DFT results

Crystal & Space group & Case & Method & Remark & Result & measured \\
\hline
Hf2TiZr6Ag3 & Cmmm & - & DFT (r2SCAN) & - & computed band gap 0.00 eV & - \\
Co4 Mg1 Zr1 & F-43m, No. 216 & - & PET-OMat-S (machine-learned potential) & without LO-TO splitting & highest-frequency Γ mode without LO–TO splitting 317 cm-1 & - \\
γ-H$_{2}$CdO$_{2}$ & - & - & DFT (r2SCAN) & - & average distance from Cd to its 6 nearest neighbors 2.330 angstrom & - \\
face-centered cubic gold & - & - & DFT-PBEsol & - & DOS within ~0.2 eV of E$_{F}$ 0.284 states/eV per atom; ⟨v$_{F}$⟩ 13.36 10⁵ m/s; G$_{H}$ 23.87 GPa; VRH Young's modulus 68.51 GPa; elastic constant C$_{11}$ 192.8 GPa; elastic constant C$_{12}$ 166.1 GPa & shear modulus = 27 GPa (fcc), Young's modulus = 78 GPa (fcc), C11 = 190 GPa, C12 = 157 GPa (fcc) \\
ordered Mg$_{0.75}$Hg$_{0.25}$Te & P-43m, No. 215 & +3% uniaxial strain along [001] & hybrid DFT (HSE06) & - & lowest zone-center optical phonon frequency (negative if imaginary) 36.03 cm-1 & - \\
MgCdTe2 & P-4m2 & at 1.5 GPa & M05 & - & computed minimum vertical band gap 3.536 eV & - \\
Cs4 Cu1 O2 Rb1 Se1 & P4/mmm, No. 123 & - & mBEEF & - & volume 36.5 Å3/atom & - \\
Bi2Te3-type indium sesquitelluride & - & +1.2% uniaxial strain along [0001] & HSEsol & - & DOS within ~0.2 eV of E$_{F}$ 0.199 states/eV per atom & - \\